First-principles data

DFT-HSE06 predicts that ZnNb4C2P in P-6m2, #187 has a DOS within ~0.2 eV of EF of 0.240 states/eV per atom.
DFT-HSE06 predicts that CaLaZn4 in F-43m has a calculated energy gap of 0.00 eV.